DFT results

Task: estimate the DFT (r2SCAN) result for YRhGe<sub>2</sub> in Immm, orthorhombic.
Answer: N(E<sub>F</sub>) 0.25 per eV per atom

Task: estimate the DFT (r2SCAN) result for YRh<sub>2</sub>GeSi in I4mm, tetragonal.
Answer: N(E<sub>F</sub>) 0.47 per eV per atom

Task: estimate the DFT (r2SCAN) result for Sc<sub>3</sub>AsN in Cmcm, orthorhombic.
Answer: N(E<sub>F</sub>) 0.62 per eV per atom

Q: What does DFT (r2SCAN) give for FeNi5Al4 in P4/mmm?
A: The N(E<sub>F</sub>) is 0.52 per eV per atom.

Q: What does DFT (r2SCAN) give for TaNb<sub>3</sub>N in P2/m, monoclinic?
A: The N(E<sub>F</sub>) is 0.51 per eV per atom.

Task: estimate the DFT (r2SCAN) result for CoNi<sub>4</sub>Pt<sub>3</sub> in C2/m, monoclinic.
Answer: N(E<sub>F</sub>) 0.71 per eV per atom

Q: What does DFT (r2SCAN) give for BaRh<sub>3</sub>GeB in Cmcm, orthorhombic?
A: The N(E<sub>F</sub>) is 0.33 per eV per atom.

Q: What does r2SCAN+rVV10 give for Ca<sub>2</sub>NiGa in R3m, rhombohedral?
A: The N(E<sub>F</sub>) is 0.79 per eV per atom.